{"compound": "Pt1 S1 Se1", "system": "freestanding sheet", "method": "PBEsol", "calculated minimum direct band gap [eV]": 1.621}
{"compound": "Br4 Co1 Cr3 S4", "system": "freestanding sheet, -1.2% uniaxial strain along a shortest lattice vector", "method": "HSE06", "ionization potential (IP) [eV]": 6.64}
{"compound": "Co6 Dy3 In2", "space_group": "Im3̄m", "method": "PBE", "cell volume per atom [Å^3/atom]": 17.4}
{"compound": "Al1 Ga2 In3 N6", "space_group": "P3m1", "method": "PBE", "remark": "doubtful: the gap is so narrow that the bands may be crossed or inverted", "calculated band gap [eV]": 0.13}